* CH3C(CH)CH2* + O* -> CH3C(CH)CH* + OH* on Mo (110): harmonic transition-state theory on rev-vdW-DF2 (remark: this method missed its lab check on barriers) 200 °C forward rate constant per site at unit coverages, log10(k/s⁻¹) 0.3, 300 °C forward rate constant per site at unit coverages, log10(k/s⁻¹) 2.6, 400 °C forward rate constant per site at unit coverages, log10(k/s⁻¹) 4.1, lg(k_rev/s⁻¹) at 300 °C, site-normalised, unit coverages 7.9
* cyclo[C(CHCH)CHCHCHCHCH]* + O* → cyclo[C(CHC)CHCHCHCHCH]* + OH* on Ru(10-15): harmonic transition-state theory on r²SCAN+rVV10//rev-vdW-DF2 (remark: the same calculation in rev-vdW-DF2 missed its lab check on barriers) 200 °C forward rate constant per site at unit coverages, log10(k/s⁻¹) 0.3, 300 °C forward rate constant per site at unit coverages, log10(k/s⁻¹) 2.6, 400 °C forward rate constant per site at unit coverages, log10(k/s⁻¹) 4.2, lg(k_rev/s⁻¹) at 300 °C, site-normalised, unit coverages 1.1